SrZn(AsO4)(OH) (P212121) | r2SCAN | distance to the next valence band: 0.00 eV